First-principles data

* second transition state of In-O bond breaking during aqueous etching of In₂O₃ with H₃PO₄ (modeled by the In(OH)₂(H₂O)-OIn(OH)₂(H₂O) cluster), 3 further explicit waters, etchant at 1 mol/L, a path on which the metal first binds the new group; at this point: In-O forms and H transfer: B3LYP-D4/C-PCM In-O distance (bond to the leaving group) 2.205 Å, magnitude of the imaginary frequency 545 cm-1, In-O distance (forming bond) 2.400 Å, angle between the forming bond and the bond to the leaving group 89 degrees